DFT results

We ran r2SCAN+rVV10 on AgCuIn2S8Sn2 (110) (space group Imm2) (remark: may be polar) and found that its γ_surf is 0.59 J m-2.

When CoO5Ti2 (110) (space group Cmcm) is calculated with r2SCAN+U+rVV10, the γ_surf is 1.07 J m-2.

We ran r²SCAN on PdTiZr (010) (space group Amm2) and found that its γ_surf is 1.88 J m-2.

We ran r2SCAN+rVV10 on the (001) surface plane of moganite (O2Si) and found that its γ_surf is 1.83 J m-2. Experiment gives O2Si (phase not stated) a mean surface energy of 0.307 J/m² (silica).

We ran r²SCAN on Mo4Si3V (211) (space group I4/mcm) and found that its γ_surf is 2.54 J m-2.

When the (101) surface of Nb3SnH (space group Ama2) is calculated with r²SCAN, the γ_surf is 1.91 J m-2.

When the (01-15) surface of ScFeCo2 (space group R-3m) is calculated with r²SCAN, the γ_surf is 2.30 J m-2.

We ran r²SCAN on ClHg27S26 (311) (space group F-43m) and found that its γ_surf is 0.33 J m-2.